Computed values

interstitial carbon near the 4H-SiC(1-100)/SiO$_2$ interface, amorphous SiO$_2$ side of interface 1, depth 5.7 Å, bound to 1 O and 1 Si in the +2 charge state, 1 O and 2 Si in the -2 state by DFT-HSE06 (remark: one site in one model; a metastable level; includes a wider rearrangement of the stack; this method missed its lab check; includes rebonding) → Franck–Condon level for +1 → 0 above the valence band top of 4H-SiC 2.84 eV, relaxation energy after the vertical transition from charge +1 to 0 2.45 eV, Franck–Condon level for 0 → +1 above the valence band top of 4H-SiC -0.07 eV, relaxation energy after the vertical transition from charge 0 to +1 0.46 eV, ΔQ (+1/0) 5.8 amu^½ Å